Computed values

Fe3 Pd2 in P4/mmm, No. 123; r²SCAN; states at the Fermi level per eV per atom of its element (Fe 3d): 0.75; states at the Fermi level per eV per atom of its element (Pd 4d): 0.17
Ag8ZnAl2 in C2/m; r²SCAN; mean Bader basin volume (Ag): 18.2 Å³; mean Bader basin volume (Zn): 13.9 Å³; mean Bader basin volume (Al): 11.2 Å³
Se1 Te1 W1 in C2/m, No. 12; r²SCAN+rVV10; bulk modulus: 45 GPa
Cr2 Cs3 Se4 in C2/c, No. 15; r²SCAN+rVV10; magnetisation: 0.27 T; spin polarisation at Fermi level: 100 %
K2 S3 Se1 in P2_1/c, No. 14; r²SCAN+rVV10; electrons per atom (filled shells, K 3p): 6.0; band centre from the valence band top (filled shells, K 3p): -12.50 eV; electrons per atom (filled shells, Se 4p): 3.5; electrons per atom (filled shells, S 3p): 4.8; band centre from the valence band top (filled shells, S 3p): -1.31 eV
Au4 La3 Rh2 in C2/m, No. 12; r²SCAN; states at Fermi level with spin-orbit coupling: 0.47 per eV per atom
Cr1 Ga1 O6 Sn1 in P4_2nm, No. 102; r²SCAN+U; mean Bader basin volume (Ga): 7.0 Å³; mean Bader basin volume (Cr): 6.4 Å³; mean Bader basin volume (Sn): 9.7 Å³; mean Bader basin volume (O): 11.8 Å³
Cs2 F6 Li1 Y1 in Fm-3m, No. 225; r²SCAN; energy above hull: 31 meV/atom; cohesive energy: 4.82 eV/atom; density: 4.64 g/cm³
Sr2EuNbO6 in P21/c; r²SCAN; site moments (Eu): 5.92 μB
CuMg3Sn2S8 in Imm2; r²SCAN; volume: 21 Å³ per atom
Ir2 Mo1 Nb1 in P4/mmm, No. 123; r²SCAN; nearest neighbours (Mo–Ir): 2.78 Å; nearest neighbours (Nb–Ir): 2.78 Å
Au1 Sb2 Sm1 in P4/nmm, No. 129; r²SCAN+rVV10; unscreened plasma energy of free electrons: 4.84 eV; least unscreened plasma energy over polarisations: 2.50 eV; lowest plasmon: 14.56 eV; sunlight absorbed by an opaque piece: 42 %; daylight through a 10 nm film: 19 %; width of hyperbolic range: 0.04 eV
Ir6 Nb1 Ti5 in Immm, No. 71; r²SCAN; elastic constant (C44): 109 GPa; elastic constant (C55): 98.9 GPa; elastic constant (C66): 99.8 GPa
Fe1 Mo1 O4 in P2/c, No. 13; HSE; theoretical band gap: 1.5 eV
Bi1 Co1 O6 Ru1 Sr1 in Pc, No. 7; r²SCAN+U; magnetic moment: 0.0 μB per atom
C2H2BrN3Zn in P21/c; r²SCAN+rVV10; elastic constant (C46): -2.4 GPa